compound & system & functional & closest bonding distance of adsorbate O to surface Re [Å] \\
\hline
atomic O adsorbed on bare Re(0001) & coverage 0.95 per nm² & rev-vdW-DF2 & 2.02 \\